Simulation summary

We ran r2SCAN on an O atom (bonded to 1 In and 2 Ga; 2.95 Å from the defect) at interstitial H (charge -1; as H on metal; nearest metals Ga at 1.5 Å, Ga at 1.9 Å, Ga at 2.8 Å, In at 3.0 Å and Ga at 3.1 Å) in a-InGaO (In:Ga = 1:2) (remark: not checked against measurements; a learned potential made the glass; usually not the lowest form at this charge; without the cell's charged background, about 0.2 eV higher per unit of positive charge; with the core hole its sign may differ) and found that its initial-state O 1s binding-energy shift (relative to its element's mean in the defect-free film) is 0.57 eV and its initial-state O 1s binding-energy shift (relative to the same atom without the defect) is 0.10 eV.